Formula & Symmetry & Theory & Result \\
\hline
hexagonal ScPdPt & P6$_3$/mmc, no. 194 & r2SCAN & computed E$_g$^SOC 0.00 eV \\
YFeF6 & R-3 & r2SCAN+U & mean atoms-in-molecules (AIM) basin volume for Y 12.6 Å^3; mean atoms-in-molecules (AIM) basin volume for Fe 7.2 Å^3; mean atoms-in-molecules (AIM) basin volume for F 16.7 Å^3 \\
BaSr2In2As4 & C2/m & r2SCAN+rVV10 & C$_{44}$ 12.4 GPa; C$_{55}$ 21.9 GPa; C$_{66}$ 26.3 GPa; C$_{15}$ 0.2 GPa; C$_{25}$ -5.0 GPa; C$_{35}$ 4.1 GPa \\
Sb8S3 & R-3m & r2SCAN+rVV10 & avg. Bader charge (Sb) 0.32 e; avg. Bader charge (S) -0.86 e \\